Calculated properties

crystal	space group	system	method	remark	result
HfSi6CGe6	Cm, no. 8	-	GGA-PBEsol	-	energy of formation 0.18 eV per atom
EuLaPd2As2	P-3m1, no. 164	-	GGA-PBEsol	-	density 8.443 g/cm³; mean distance to the nearest neighbour 2.717 Å; lattice constant a 4.311 Å; lattice constant c 7.988 Å; mean distance from the Eu site to its 12 nearest neighbours 3.181 Å
Na2Ba2UO2S4	P-1	-	HSE	-	computed band gap 2.70 eV
RuCuZn2	R-3m, no. 166	-	r²SCAN	-	density of states within about 0.2 eV of the Fermi level 0.522 states/eV per atom; mean Fermi velocity 4.843 10⁵ m/s; energy relative to the P4/mmm structure 136.2 meV/atom
Ta3WS6	R3, no. 146	uniaxial [11-20] strain of +1.6%	MS-PBEl	-	computed band gap 0.00 eV
ScGaB2O6	R-3, no. 148	-	evGW0@r²SCAN	-	computed smallest direct gap 8.309 eV
MnFe2PtCo2	P4mm, no. 99	-	GGA-PBEsol	doubtful	density of states within about 0.4 eV of the Fermi level 0.843 states/eV per atom; largest spin moment on one atom 3.191 μB
Ca2WSeO8	P2/c, no. 13	uniaxial [100] strain of +1.5%	PET-OMAD-S+D3(BJ) (machine-learned potential)	-	volume 12.3 Å³ per atom
ordered Sn0.5Ge0.5O2	Cm, no. 8	-	GW (G0W0@PBEsol)	-	computed smallest direct gap 3.276 eV
ordered In0.8Al0.2P0.4Sb0.6	Imm2, no. 44	-	LAK	-	hole mass (harmonic mean over directions) 0.133 m_e
Sn3PbO8	Immm	-	GGA-PBEsol	doubtful: the gap is so narrow that the bands may be crossed or inverted	computed band gap 0.13 eV
Mo3GaC2	P63/mmc	on the lattice of Nb3GaC2	r²SCAN	-	computed band gap 0.00 eV
Ca3NbFe2S9	P-3m1	-	HSE	doubtful: it includes the strain energy of another functional's geometry	energy of formation -0.95 eV per atom
LaCrSi	P4/nmm, no. 129	-	MACE-MPA-0 (machine-learned potential)	without LO-TO splitting	top optical phonon 299 cm⁻¹
ordered Sc0.25Ga0.25Al0.5N	Cm, no. 8	-	RPA@r²SCAN	-	energy relative to the Pm order with 46% unlike pairs -1.195 meV/atom
BaZnInGa2	Imm2	-	PET-OMAD-S (machine-learned potential)	-	volume 23.0 Å³ per atom